Computed values

TeCl⁻ formation through loss of neutral NiPr<sub>2</sub> in DEA to gaseous TeCl(NiPr<sub>2</sub>) by B2GP-PLYP-D3(BJ)//ωB97X-D3(BJ) (remark: not checked against measurements) → thermochemical onset at 0 K -0.21 eV
unsupported (110) slab of rutile TiO<sub>2</sub> (space group P42/mnm) containing 6 cation layers, 2×1 cell, bare, doped with 1 Ge for Ti per 38 Å² cell, dopants in the second cation layer by r2SCAN+rVV10 (remark: not checked against measurements) → mean Δ bond vector, doped vs undoped, in cation layer 1 from the dopant-side face 0.01 Å, mean Δ bond vector, doped vs undoped, in cation layer 2 from the dopant-side face 0.06 Å, mean Δ bond vector, doped vs undoped, in cation layer 3 from the dopant-side face 0.02 Å, mean Δ bond vector, doped vs undoped, in cation layer 4 from the dopant-side face 0.01 Å, mean Δ bond vector, doped vs undoped, in cation layer 5 from the dopant-side face 0.00 Å, mean Δ bond vector, doped vs undoped, in cation layer 6 from the dopant-side face 0.00 Å
amorphous indium zinc oxide with an atomic In:Zn ratio of 1:2, O atom (of those within 4 Å) whose 1s level changes most at an O vacancy (charge +2) by LAK with a full core hole on r2SCAN geometries (remark: such values missed their lab check; a learned potential made the glass; some sites aren't minima in HSE06; some sites include a lasting rearrangement of the glass) → edge-onset shift ΔE in the O K-edge absorption spectrum versus the same atom in the defect-free host, highest of 31 sites 0.34 eV, SD (1σ) of the shift in O K-edge XANES onset energy over 31 sites 0.37 eV, O K-edge XAS onset shift vs. the same atom without the defect (mean of the 3 sites with 2 In and 1 Zn nearest neighbors) -0.34 eV, O K-edge XAS onset shift vs. the same atom without the defect (mean of the 8 sites with 2 In and 2 Zn nearest neighbors) -0.15 eV, O K-edge XAS onset shift vs. the same atom without the defect (mean of the 10 sites with 1 In and 3 Zn nearest neighbors) -0.11 eV, site-matched ΔE<sub>0</sub> of the O K edge onset relative to the pristine host, averaged over 5 sites bonded to 4 Zn -0.42 eV
the reaction SiCl2* → SiCl* + Cl* on Si-terminated CoSi2(111) precovered with 10.8 O per nm², 1.12 nm² cell by harmonic transition-state theory on rev-vdW-DF2 (remark: this method missed its lab check on clean surfaces' barriers; the surface itself rearranges; the layer rearranges into a lower form than its reference; an adsorbed state may be short-lived; the layer has a lower arrangement that the search missed; may include a further rebuilding of the surface; only an estimate, as no saddle converged; may be too fast, as any rise to the separated fragments isn't counted) → log10 of the backward rate constant in site⁻¹ s⁻¹ at 300 °C and unit coverages 4.0
HfZrO<sub>4</sub> (#7), nitrogen-nitrogen pair (N<sub>O</sub>–N<sub>O</sub>), polar orthorhombic phase, Hf and Zr in alternate (001) planes, charge +1, spin 1/2, on the O site with 1 Hf and 2 Zr at a mean 2.11 Å and the O site with 1 Hf and 2 Zr at a mean 2.11 Å, about C1 symmetry, nucleus: Hf with 6 O at 2.05 to 2.23 Å and 2 N at 2.16 to 2.90 Å, 2.16 Å from the atom with the most spin by PBEsol on HSE06 geometries → atomic spin population (Voronoi partitioning) 0.005 electrons
MgO (#225), fluorine-scandium pair (F<sub>O</sub>–Sc<sub>Mg</sub>), charge 0, spin 1, about Cs symmetry by PBEsol on HSE06 geometries (remark: the ground state is unsure; not a gapped ground state in this method) → integrated spin density summed over all F sites 0.14 electrons, integrated spin density summed over all Mg sites 0.61 electrons, integrated spin density summed over all O sites 0.46 electrons, integrated spin density summed over all Sc sites 0.79 electrons
α-Al<sub>2</sub>O<sub>3</sub>(0001) slab with a fluorinated surface holding 10.2 F per nm², ligand transfer F* + SiCl3(CH3) → Cl* + SiFCl2(CH3), which hands Cl to a top Al atom (originally bonded to 2 O and 2 F), 1.37 nm² cell by transition-state theory on rev-vdW-DF2//r2SCAN+rVV10 (remark: r2SCAN+rVV10 missed its lab check on barriers; the barrier may be largely the molecule's release from another site; the starting site has a lower form) → log10 of the rate per vacant site in s⁻¹ for barrier crossing from the gas phase, 1 Torr and 150 °C -2.0, log10 of the rate per vacant site in s⁻¹ for barrier crossing from the gas phase, 1 Torr and 250 °C -1.5, log10 of the rate per vacant site in s⁻¹ for barrier crossing from the gas phase, 1 Torr and 350 °C -1.2, base-10 logarithm of the forward rate constant in s⁻¹ at 150 °C, with the adsorbed state as the initial state 6.0, base-10 logarithm of the forward rate constant in s⁻¹ at 250 °C, with the adsorbed state as the initial state 7.2, base-10 logarithm of the forward rate constant in s⁻¹ at 350 °C, with the adsorbed state as the initial state 8.0
gas-phase dissociative electron attachment e⁻ + ZrCpF2 → ZrCpF + F⁻ by CCSD(T)//ωB97X-D3(BJ) (remark: not checked against measurements) → thermochemical onset at 0 K 3.39 eV